DFT results

Compound  Symmetry  Case  Theory  Density of states within about 0.2 eV of the Fermi energy [states/eV per atom]
monoclinic InPdPt  C2/m  +5.4% shear deformation between [010] and [001]  v2-sregTM  0.331
CaLaAg4  Imm2  -  LDA (VWN)  0.605